Within binary-encounter-Bethe (BEB) theory on Hartree-Fock orbitals with an ωB97M-V threshold, gaseous InCpCl2 (name: dichloro(cyclopentadienyl)indium) (remark: not checked against measurements) is found to have a 70 eV total electron ionisation (EI) cross-section of 20.0 Å², a 100 eV total electron ionisation (EI) cross-section of 19.4 Å², a 200 eV total electron ionisation (EI) cross-section of 15.5 Å², a 500 eV total electron ionisation (EI) cross-section of 9.22 Å² and a 1000 eV total electron ionisation (EI) cross-section of 5.63 Å².
Within PBEsol, rutile TiO2 ((101) film strained 25% of the way to the lattice of MoO2, space group P1) (remark: not checked against measurements; its symmetry isn't settled) is found to have a lowest Γ-point optical phonon frequency (24-atom cell, no LO-TO splitting) of 13 cm⁻¹ and a frequency of the highest zone-center optical mode (24 atoms per cell, no LO/TO splitting) of 784 cm⁻¹.
Within HSE06, Mn on Si's site in diamond cubic Si (Fd-3m) (charge -1, spin 2, about Cs symmetry, nucleus: Si with 4 Si at 2.33 to 2.36 Å, 3.87 Å from the atom with the most spin, mean of 2 alike) (remark: may be spin-contaminated; the isotropic part lacks core polarization) is found to have a ²⁹Si A-tensor principal component of least magnitude of -3.60 MHz, a median-magnitude eigenvalue of A(²⁹Si) of -3.75 MHz and a ²⁹Si A-tensor eigenvalue of greatest magnitude of -4.78 MHz.
GaN (P63mc) (wurtzite structure, in compression along [2-1-10], other stresses relaxed) was studied in r2SCAN (remark: past the first instability in r2SCAN), where its volumetric strain (expansion positive) under 16% compressive strain equals -10.0 %, its volumetric strain (expansion positive) under 18% compressive strain equals -11.5 %, its volumetric strain (expansion positive) under 20% compressive strain equals -13.1 %, its volumetric strain (expansion positive) under 22% compressive strain equals -14.6 %, its volumetric strain (expansion positive) under 24% compressive strain equals -16.1 % and its volumetric strain (expansion positive) under 26% compressive strain equals -17.4 %.
Within r2SCAN+rVV10, SiH3(NiPr2) on the 2×1 reconstructed Ge(100) surface terminated by one H per dimer atom (not dissociated, surface concentration 0.78E14 cm-2) is found to have a slab deformation energy of 0.01 eV, an adsorbate strain energy (distortion/interaction analysis) of 0.01 eV, an interaction energy between the deformed adsorbate and the deformed surface of -0.49 eV and a non-local dispersion part of the adsorption energy of -0.40 eV.
Within LAK on r2SCAN geometries, a Zn atom (bonded to 4 O; to 5 O without the defect; 2.57 Å from the defect) at an O vacancy holding one H (charge -1; as H on metal; the missing O was bonded to 1 Ga and 2 Zn; nearest metals Zn at 1.6 Å, Ga at 1.6 Å, Zn at 2.2 Å, Zn at 2.6 Å and In at 3.3 Å) in amorphous In-Ga-Zn-O (In:Ga:Zn = 2:1:1) (remark: such values missed their lab check; a learned potential made the glass; the structure isn't a minimum in HSE06; it may ionize in a larger cell; metals trap two of the electrons, and in HSE06 such forms are almost never as stable as charge +1) is found to have a ⁶⁷Zn C_Q of -20.6 MHz.
Within LAK on r2SCAN geometries, a Zn atom (bonded to 4 O; 3.58 Å from the defect) at an O vacancy (charge +2; the missing O was bonded to 1 In, 1 Ga and 2 Zn; nearest metals Ga at 2.0 Å, Zn at 2.1 Å, Zn at 2.2 Å, In at 2.4 Å and Ga at 3.5 Å) in InGaZnO4 in the amorphous state (remark: such values missed their lab check; a learned potential made the glass) is found to have a ⁶⁷Zn C_Q of 34.1 MHz.
Within harmonic transition-state theory on RPBE//rev-vdW-DF2, the O*-assisted conversion of Cu(acac)2* to Cu(CH3C(O)CHC(CH2)O)(acac)* + OH* on Cu(111) (acac: acetylacetonate) (remark: the barrier may be too low, as DFT didn't follow the whole path; a lower minimum lies just before the saddle) is found to have a base-10 logarithm of the per-site forward rate constant in s⁻¹ at 200 °C and unit coverages of 7.2, a base-10 logarithm of the per-site forward rate constant in s⁻¹ at 300 °C and unit coverages of 8.1 and a base-10 logarithm of the per-site forward rate constant in s⁻¹ at 400 °C and unit coverages of 8.7.
Within r2SCAN, h-BN-like AlN with 33.3% Sc substitution on the cation sublattice, layers constrained to be planar (epitaxially strained to the (0001) plane of the wurtzite phase at +1% biaxial strain, single Al32Sc16N48 SQS) (remark: not checked against measurements) is found to have a relative energy with respect to the wurtzite film of 178.9 meV per formula unit.
Ni(CH2CHCH2) adsorbed on the mixed aluminum/nickel-terminated (110) face of NiAl already carrying 12.8 aluminum adatoms per square nanometer (simulation cell of 0.94 nm² in the surface plane) was studied in rev-vdW-DF2, where its q_Bader(ads) equals -1.52 e, its work function change upon adsorption, ΔΦ equals -0.31 eV and its harmonic ν_max of the adsorbate equals 3117 cm⁻¹.
HBr-adsorbed AlN(10-10) (surface density 2.2 HBr nm⁻², no preadsorbed species) (lateral cell area of 0.93 nm²) was studied in r2SCAN+rVV10 (remark: from a provisional projection), where its baseline mean ICOHP per surviving N–Al back bond, prior to modification, surface N that goes on to bond 1 added H equals -6.81 eV and its ⟨ICOHP⟩ of intact N–Al backbonds, after modification, surface N with 1 added H equals -5.52 eV.
Within B2GP-PLYP-D3(BJ)//ωB97X-D3(BJ), the gas-phase dissociation SnH2(tBu) → SnH(tBu) + H (remark: not checked against measurements) is found to have a dissociation energy at 0 K of 1.94 eV.
Within r2SCAN+rVV10, a short-circuited SrRuO3/PbZr0.5Ti0.5O3/SrRuO3 (001) capacitor with a tetragonal P4mm film and SrO-terminated electrodes (17 cation planes thick, ending in (Zr,Ti)O2, ordered alloy, cubic perovskite SrRuO3 strained to fit the film, abrupt single-domain model) (remark: not checked against measurements; a band edge is near the Fermi level in r2SCAN+rVV10, so carriers may spill into the film) is found to have a film-center-to-bulk ratio of out-of-plane polarization of 80 %.
Within RPBE, Ga2O3 (#12) (β-gallia structure, lattice parameters b < c < a, monoclinic angle 104°, uniaxially strained normal to the (001) plane, laterally clamped) is found to have a true tensile stress at 1.2% strain of 3.44 GPa, a true tensile stress at 3% strain of 8.24 GPa, a true tensile stress at 6% strain of 15.4 GPa, a true tensile stress at 7.5% strain of 18.2 GPa and a true tensile stress at 9% strain of 20.7 GPa.
The reaction Ge-O + H2 → Ge-H + H-O of one molecule with one Ge-O bond in amorphous GeO2 (at one 1.77 Å bond picked for a low transition state, with the attacked Ge bonded to 4 O, and the leaving O to 2 Ge at an angle of 116° to the bond) was studied in r2SCAN+rVV10 (remark: a learned potential made the glass; reducing the cations instead may be far more favourable), where its ZPE(TS) − ZPE(free gas) − ZPE(empty glass) equals 0.09 eV and its zero-point energy correction to the reaction energy (relative to the free gas and the empty glass) equals 0.23 eV.
Within rev-vdW-DF2, HCl on Ir(111) with 6.8 preadsorbed Cl atoms per nm² (simulation cell of 1.03 nm² in the surface plane) (remark: an adsorbed state may be short-lived) is found to have a q_Bader(ads) of -0.03 e, a work function change upon adsorption, ΔΦ of 0.30 eV and a harmonic ν_max of the adsorbate of 2518 cm⁻¹.